First-principles data

At the LAK on r²SCAN geometries level, an In atom (bonded to 6 O; 3.51 Å from the defect) at an O vacancy holding one H (charge +1; as H on metal; the missing O was bonded to 1 Ga and 3 Zn; nearest metals Ga at 1.8 Å, Zn at 2.1 Å, Zn at 2.4 Å, Zn at 2.5 Å and In at 3.2 Å) in a-InGaZnO (In:Ga:Zn = 3:2:1) (remark: such values missed their lab check, which had only other elements; a learned potential made the glass) shows a quadrupole coupling C_Q of ¹¹⁵In of 181 MHz.

At the harmonic transition-state theory on optB88-vdW//rev-vdW-DF2 level, the reaction HCOOH* + O* → HCOO* + OH* on Ru(10-15) precovered with 8.9 O per nm² (supercell area of 1.35 nm²) (remark: the same calculation in rev-vdW-DF2 missed its lab check on clean surfaces' barriers; the layer rearranges into a higher form than its reference, and a lower one may exist; the search may have missed a lower arrangement of the layer) shows a log10 of the backward rate constant in s⁻¹ (300 °C, per site at unit coverages) of 6.4.

At the PBEsol ΔSCF on r²SCAN+rVV10 geometries level, a Br atom (in Br5Ta; bonded to Ta; accepting 2 H bonds from O; one of 5 alike) of reacted TaBr5 (turned into Br5HOTa (with OH from the slab, with no bond to the surface)) on hydroxylated α-Al2O3(0001) surface with 15.3 bridging OH groups per nm² (adsorption density 0.73 nm⁻²) (remark: its lab check passed, but had no case like this; other products may be lower) shows a core-level Br 3d5/2 binding energy (from the vacuum level of the adsorbate-free surface, calibrated to one measured line) of 73.06 eV.

According to HSE06 hybrid DFT, a pair made of sulfur substituting for oxygen and hafnium substituting for silicon (SO–HfSi) in α-quartz silica in P3_221, trigonal (charge +3, spin 1/2, about C1 symmetry, nucleus: Si with 3 O at 1.59 Å and 1 S at 2.34 Å, 2.34 Å from the atom with the most spin) (remark: the isotropic part lacks core polarization) has an isotropic ²⁹Si hyperfine coupling a of 20.0 MHz and an axial ²⁹Si hyperfine coupling b (A∥ = a + 2b) of 0.70 MHz.

At the HSE06 on r²SCAN geometries level, an O atom (neighbours Ga at 1.86 Å (which has 4 O), Zn at 1.96 Å (2 O), Zn at 1.98 Å (5 O); 3.47 Å from the defect) at an O vacancy holding one H (charge -1; as H on metal; the missing O was bonded to 2 Ga and 1 Zn; nearest metals Ga at 1.4 Å, Zn at 1.8 Å, Ga at 2.2 Å, Ga at 3.1 Å and Ga at 3.2 Å) in amorphous Ga-Zn mixed oxide with a molar Ga-to-Zn ratio of 2:1 (remark: such values missed their lab check; a learned potential made the glass; metals trap two of the electrons) shows a quadrupole coupling C_Q of ¹⁷O of 4.11 MHz and a field-gradient asymmetry η of 0.49.

According to r2SCAN meta-GGA, Y segregant at the coincidence interface between Cu(111) and β-Si3N4(0001) (solute on the most open Cu site, one per 0.50 nm², 9:1 cell match, 0° rotation, Si3N4 strain -0.3% and -0.3%) (remark: not checked against measurements; an idealized interface, with no sites tried inside the Si3N4; the solute relaxes over 1 Å off that site) has a segregation energy from a substitutional site in bulk Cu (negative if bound) of -2.09 eV.

At the ωB97M-V/C-PCM//B3LYP-D4 level, the aqueous cleavage of the Si-O bond of Si(OSiH3)3-OSiH3 (a cluster model of SiO2) by H3PO4 with H3O⁺ (3 further explicit waters, etchant at 1 mol/L, its parts already together, associative path) (remark: this method missed its lab check) shows a Gibbs energy of the reactant complex relative to the separated reactants (25 °C) of 50.0 kJ/mol, a Gibbs energy of the first transition state relative to the separated reactants (Si-O forms and 2 H transfers, 25 °C) of 84.2 kJ/mol, a Gibbs energy of the intermediate relative to the separated reactants (adduct, 25 °C) of 68.8 kJ/mol, a Gibbs energy of the second transition state relative to the separated reactants (Si-O breaks, 25 °C) of 92.4 kJ/mol and a Gibbs energy of the product complex relative to the separated reactants (25 °C) of 54.4 kJ/mol.

At the DFT (PBEsol) level, randomly placed Pd atoms on Al sites in Al in Fm-3m (2.9 per 100 lattice sites) shows a root-mean-square displacement of the atoms from their lattice sites of 0.04 Å and a largest principal strain against the perfect crystal at equal volume (in any cell, uncertain by up to 2 points) of 0.5 %.

At the r²SCAN+rVV10 on r²SCAN geometries level, an interstitial Ir atom in hydrogenated amorphous silicon containing 10 at.% hydrogen (charge state 0, averaged over cells) (remark: not checked against measurements; a learned potential made the glass; a lower path may be missing; a saddle is unconfirmed) shows a barrier to migrate 10 Å from its lowest site of 2.31 eV.

According to HSE06 ΔSCF on r²SCAN+rVV10 geometries, a surface Si atom (bonded to 3 N, and to N of the adsorbate; 0.3 Å below the adsorbate-free surface's top heavy atom) beside reacted SiMe3(NHSiMe3) (split into C5H16NSi2 (on N and Si) and CH3 (on Si)) on clean (0001) surface of β-Si3N4 (adsorption density 0.67 nm⁻²) (remark: its lab check passed, but had no case like this; the surface is metastable, as it has a lower form; other products may be lower) has a core-level Si 2p3/2 binding energy (from the vacuum level of the adsorbate-free surface, calibrated to one measured line) of 106.91 eV and a core-level Si 2p3/2 binding-energy shift (relative to the substrate's own line) of 0.09 eV.

According to optB88-vdW//rev-vdW-DF2, the elementary step SiH3Cl* → SiH3* + Cl* on NiSi(111) (Ni/Si termination) precovered with 1.9 ethylcyclopentadienyl (EtCp) per nm² (supercell area of 1.54 nm²) (remark: the same calculation in rev-vdW-DF2 missed its lab check on clean surfaces' barriers; the clean surface was searched harder than the layer; it binds differently on the clean surface; the clean surface's cell may differ in width) has an energy of the transition state less that on the clean surface, both relative to the gas of -0.45 eV.

At the r2SCAN meta-GGA level, Zn diffusion along the coincidence-site-lattice interface between Cu(111) and N-terminated WC-structured TaN(0001) (commensurate 4:3 interface supercell, rotated 30°, TaN strained -0.6%/-0.6%) (remark: this method missed its lab check; an idealized interface) shows a migration barrier of the pair of substitutional Zn and a vacancy on Cu sites (along [-101]) of 0.55 eV and a migration barrier of the pair of substitutional Zn and a vacancy on Cu sites (along [1-21]) of 0.55 eV.